Computed values

With hybrid DFT (HSE06), we obtain for the Al1 Au3 Pd4 (100) surface (I4/mmm, no. 139) (t_film = 8.2 Å) (remark: doubtful: it includes the strain energy of another functional's geometry) a surface energy of 1.2 J/m2.

Calculations on the Al4 Fe1 La1 (001) surface (Pmma, no. 51) (t_film = 6.9 Å) with SevenNet-l3i5 (machine-learned potential) yield a surface energy of 0.8 J/m2.

With MACE-MPA-0 (machine-learned potential), we obtain for the Ga1 Hf6 Sb2 (10-10) surface (P-62m, no. 189) (t_film = 13.0 Å) a surface energy of 1.4 J/m2.

With hybrid DFT (HSE06), we obtain for the B1 Rh6 Zn5 (001) surface (Immm, no. 71) (t_film = 18.4 Å) (remark: doubtful: it includes the strain energy of another functional's geometry) a surface energy of 1.7 J/m2.

Calculations on the Ga1 Sc2 Te1 (110) surface (Cmcm, no. 63) (t_film = 8.0 Å) with DFT (PBEsol) yield a surface energy of 1.4 J/m2.

Calculations on the Cd1 Ge1 K2 Se4 (100) surface (I-4, no. 82) (t_film = 3.8 Å) with DFT (PBEsol) yield a surface energy of 0.3 J/m2.

With DFT-LDA, we obtain for the (100) surface of Zr3Al2 (P42/mnm) (11.4 Å film) (remark: doubtful: it includes the strain energy of another functional's geometry) a surface energy of 2.1 J/m2.

Calculations on the Ag3 Mg2 Sc2 (0001) surface (R-3m, no. 166) (t_film = 14.2 Å) with DFT (r2SCAN) yield a surface energy of 0.8 J/m2.

Calculations on the Au1 O2 Y1 (10-10) surface (P6_3/mmc, no. 194) (t_film = 9.2 Å) with MACE-MPA-0+D3(BJ) (machine-learned potential) yield a surface energy of 1.0 J/m2.

Calculations on the B4 Ca1 Sc1 (11-20) surface (P6/mmm, no. 191) (t_film = 6.3 Å) with DFT-LDA (remark: doubtful: it includes the strain energy of another functional's geometry) yield a surface energy of 2.3 J/m2.

Calculations on the La3 P2 S1 (11-20) surface (P-3m1, no. 164) (t_film = 10.5 Å) with WC (remark: doubtful: it includes the strain energy of another functional's geometry) yield a surface energy of 1.3 J/m2.

With PET-OMat-S+D3(BJ) (machine-learned potential), we obtain for the (11-20) surface of KBiS2 (P-3m1) (8.1 Å film) a surface energy of 0.5 J/m2.